{"formula": "4H-silicon carbide", "sg": "P63mc", "case": "fluorine interstitial neighboring sulfur incorporated on the carbon sublattice (F_i–S_C), 4H polytype, charge 0, spin 1/2, on the hexagonal site of C, about Cs symmetry, nucleus: Si with 3 C at 1.84 to 1.85 Å and 1 S at 2.16 Å, with the most spin", "xc": "PBEsol on HSE06 geometries", "remark": "probably depends on the cell's size; a mean over unlike nuclei or directions", "net spin on the atom (in its Voronoi cell) [electrons]": 0.136}
{"formula": "monoclinic hafnium oxide", "case": "tungsten incorporated on the hafnium sublattice neighboring sulfur incorporated on the oxygen sublattice (WHf–SO), charge 0, spin 1, on the O site with 3 Hf at a mean 2.08 Å, about C1 symmetry, nucleus: Hf with 7 O at 2.04 to 2.23 Å, 3.49 Å from the atom with the most spin", "xc": "DD-PBE0 on HSE06 geometries", "net spin on the atom (in its Voronoi cell) [electrons]": 0.003}